PBEsol gives orthorhombic AlBIn2Sb4 (space group #38) a bulk modulus K of 53 GPa.
HSE06 predicts that tetragonal CoGe2Zr (space group #129) has a bulk modulus K of 141 GPa.
MACE-MPA-0 (machine-learned potential) predicts that monoclinic Mg4O5Sr (space group #12) has a bulk modulus K of 87 GPa.
SevenNet-l3i5 (machine-learned potential) gives tetragonal Mg2Rh (space group #140) a bulk modulus K of 70 GPa.
PBEsol gives cubic AlMoNiTi (space group #216) a bulk modulus K of 175 GPa.
PBEsol predicts that CsIF (space group I4/mmm) has a bulk modulus K of 18 GPa.
vdW-DF3-opt1 predicts that BaMg3Se4 (space group Pm-3m) has a bulk modulus K of 53 GPa.
PET-OMat-S (machine-learned potential) gives orthorhombic La2NiSi2Zn (space group #25) a bulk modulus K of 80 GPa.
PBEsol predicts that monoclinic Br5ClCs2Pu (space group #8) has a bulk modulus K of 12 GPa.
PBEsol gives trigonal Al5As3GaN3 (space group #156) a bulk modulus K of 103 GPa.
PBEsol predicts that monoclinic ordered SrAl0.5In1.5 (space group #8) has a bulk modulus K of 42 GPa.
PBEsol predicts that tetragonal CsLiTe (space group #129) has a bulk modulus K of 18 GPa.
PBEsol gives tetragonal ordered HgSe0.5Te0.5 (space group #122) a bulk modulus K of 46 GPa.
MACE-MPA-0 (machine-learned potential) gives TiTaZn2 (space group P4/mmm) a bulk modulus K of 143 GPa.
HSE06 predicts that HfRuGa5 (space group P4/mmm) has a bulk modulus K of 121 GPa.
PBEsol predicts that tetragonal Mg2Rh4SiZn (space group #123) has a bulk modulus K of 179 GPa.
HISS predicts that trigonal CaO2Zn (space group #152) has a bulk modulus K of 118 GPa.
PET-OMAD-S (machine-learned potential) gives WZrGe2 (space group P-6m2) (remark: doubtful: it relaxed to a cell whose proportions differ from the given one's by over 8%) a bulk modulus K of 136 GPa.
SevenNet-0 (machine-learned potential) predicts that TaMo4CN4 (space group P3m1) has a bulk modulus K of 334 GPa.
MACE-MPA-0 (machine-learned potential) predicts that orthorhombic FeHfTi2 (space group #71) has a bulk modulus K of 139 GPa.
SevenNet-l3i5 (machine-learned potential) predicts that cubic AuBa2Cu (space group #225) has a bulk modulus K of 24 GPa.
PBEsol predicts that triclinic MoNbW10 (space group #2) has a bulk modulus K of 307 GPa.
PBEsol predicts that Be2CdZn3Te6 (space group P3m1) has a bulk modulus K of 51 GPa.
PBEsol predicts that tetragonal CdCuZn2 (space group #123) has a bulk modulus K of 96 GPa.